Computed values

| compound | symmetry | system | functional | remark | E_vac − EF [eV] |
|---|---|---|---|---|---|
| BaAu₃Ge | - | (100)-cut slab, thickness t ≈ 12 Å (ordered-cell indices), Cu substitution at the outermost Au sites | HSE | - | 3.26 |
| LaNiAu₂ | Cmcm, No. 63 | (110) face, 11.5 Å slab | r²SCAN+rVV10 | - | 4.44 |
| Bi₂SbTe | R3̄m, No. 166 | (112̄0) face, 11.5 Å slab | HSE | doubtful | 4.27 |
| CoPt8 | I4/mmm | (110) surface, 5.8 Å film | GAM | doubtful | 5.29 |
| Sc₃CuO | Cmcm, No. 63 | (110) face, 12.5 Å slab | HSE | - | 3.14 |
| AuSn₃Sb | P2₁/c, No. 14 | (001) face, 12.0 Å slab | HISS | - | 4.19 |
| TiTa2NbC4 | I-4m2 | (100) surface, 4.4 Å film | GGA-PBEsol | - | 3.43 |
| Mg₂Y₃Sc | - | (101)-cut slab, ~14 Å slab cut parallel to {301} of the tetragonal parent structure, with In occupying the outermost Mg sites | BEEF-vdW | - | 3.64 |
| Ca₄PtAu | - | (001)-cut slab, thickness t ≈ 11 Å (ordered-cell indices), Eu substitution at the outermost Ca sites | HSE | - | 2.77 |
| Au₅Zn₂Ga₂ | - | (001)-cut slab, thickness t ≈ 10 Å (ordered-cell indices), Ag substitution at the outermost Au sites | GGA-PBEsol | - | 4.26 |
| SrHg₂In₂ | I4/mmm, No. 139 | (100) face, 6.9 Å slab | r²SCAN | - | 3.73 |
| Hf₃TaSe₈ | P2/m, No. 10 | 2D sheet, thickness 1 layer | r²SCAN+D3(BJ) | - | 5.05 |